First-principles data

Si(100)-(2×1), with one H on each dimer atom, carrying the product of MoOCl4 → MoOCl3* + Cl* (opening one of the surface's Si-Si bonds), H2 adsorbed, A = 1.18 nm² per cell
functional: r2SCAN+rVV10
remark: the precursor's own reaction is doubtful
shortest distance from the molecule's H to the surface's Cl: 3.10 Å